With r2SCAN+rVV10, we obtain for Er1 Na2 Sb1 Te4 in P2/m a V/N of 30.9 A^3/atom.

Calculations on Rh3Al in I4/mmm with DFT (r2SCAN) yield a V/N of 13.7 A^3/atom.